Calculated properties

AgBiOS (P4/nmm) by HSE06 hybrid DFT => theoretical minimum vertical gap between the valence and conduction bands 1.78 eV
ordered Mg0.5Cd0.5Ga2S4 (P-4) by r2SCANh => theoretical minimum vertical gap between the valence and conduction bands 3.63 eV, theoretical band gap with SOC 3.61 eV, density 3.55 g/cm3, energy relative to competing phases 4 meV/atom